Simulation summary

| formula | space group | method | E_form [eV per atom] |
|---|---|---|---|
| Ca4SeTe3 | P-4m2, tetragonal | PBEsol | -1.47 |